Simulation summary

Calculations on the Pd_B defect in c-boron phosphide with DD-RSH-CAM (remark: a charge may not be stable) yield a maximum stable charge state, q_max of 2 e.
With DD-RSH-CAM, we obtain for the Au_i defect in cubic ordered In0.75Al0.25As (P-43m) (an ordered alloy) (remark: a lower state may be missing; this method missed its lab check) a maximum stable charge state, q_max of 1 e and a minimum stable charge state of 0.00 e.
Calculations on the Li_Ga defect in tetragonal ordered Ga0.5Al0.5Sb (P-4m2) (an ordered alloy) with DD-RSH-CAM (remark: a further charge may be stable) yield a maximum stable charge state, q_max of 0.00 e and a minimum stable charge state of -2 e.
With r2SCAN with HSE06 band edges, we obtain for the Li_Bi defect in Aurivillius-phase strontium bismuth tantalate (Cmc21) (remark: a further charge may be stable) a maximum stable charge state, q_max of 3 e.
Calculations on Se on O's site in tetragonal PbTiO3 (P4mm) (on the 1b site with 1 Ti neighbours at a mean 1.76 Å) with r2SCAN with HSE06 band edges (remark: a further charge may be stable) yield a maximum stable charge state, q_max of 6 e and a minimum stable charge state of 0.00 e.
Calculations on the Ta_i defect in rock-salt lead selenide with r2SCAN+rVV10 with HSE06 band edges (remark: a lower state may be missing; a further charge may be stable; this method missed its lab check) yield a maximum stable charge state, q_max of 5 e and a minimum stable charge state of 3 e.
Calculations on the Ag_i defect in ceria (CeO2) (Fm-3m) with r2SCAN with HSE06 band edges (remark: a further charge may be stable; a lower state may be missing) yield a maximum stable charge state, q_max of 3 e and a minimum stable charge state of 1 e.
With DD-RSH-CAM, we obtain for Be on Bi's site in rhombohedral Bi2Se3 (R-3m) (remark: a charge may not be stable; a further charge may be stable; this method missed its lab check) a maximum stable charge state, q_max of 1 e and a minimum stable charge state of -1 e.
With DFT-HSE06, we obtain for the Li_Zr defect in ordered Hf0.5Zr0.5O2 (P-1) (an ordered alloy) a maximum stable charge state, q_max of 1 e and a minimum stable charge state of -3 e.